Computed values

With rev-vdW-DF2, we obtain for a rhombohedral cobalt nickel silicide CoNiSi₄(112̄0) slab (space group R3̄m, No. 166) (3.8 Å thin film) a workfunction of 4.74 eV. With PBE0, we obtain for the (001) surface of FeSiO3 (space group C2/c) (9.9 Å film) a magnetic moment of 0.80 μB/atom.